{"compound": "BiInIr", "space_group": "F-43m", "method": "TPSS", "E_form [eV/atom]": 0.01}
{"compound": "CoGe2", "space_group": "I4/mmm", "method": "GGA-PBEsol", "E_form [eV/atom]": 0.12}